At the ωB97M-V//ωB97X-D3(BJ) level, the gas-phase dissociative electron attachment e⁻ + 4-MeOC6H4NH2 → C7H7O⁻ (SMILES COc1cc[c]cc1) + NH2 (parent molecule: 4-methoxyaniline) (remark: not checked against measurements) shows a thermodynamic threshold energy at 0 K of 3.35 eV. At the r2SCAN-D4//ωB97X-D3(BJ) level, the gas-phase dissociative electron attachment e⁻ + GaH(NMe2)2 → Ga(NMe2)2 + H⁻ (remark: not checked against measurements) shows a thermodynamic threshold energy at 0 K of 2.66 eV. At the ωB97M-V//ωB97X-D3(BJ) level, the gas-phase ion-pair formation e⁻ + HfH(NMe2) → HfH⁺ + NMe2⁻ + e⁻ (remark: not checked against measurements; the spin-orbit correction may lower a closed shell slightly too much; spin-contaminated) shows a thermodynamic threshold energy at 0 K of 10.32 eV. According to r2SCAN-D4//ωB97X-D3(BJ), the dissociation of an isolated InFCl2 molecule into InFCl and Cl⁻ upon capture of a free electron (remark: not checked against measurements) has a thermodynamic threshold energy at 0 K of 0.00 eV.